DFT results

[DFT (PBEsol)] LaYCo₂O₆ (R32) (remark: doubtful: it includes the strain energy of another functional's geometry): ΔE_mix vs. R-3c LaCoO₃ and R-3c YCoO₃ = 14.64 meV/atom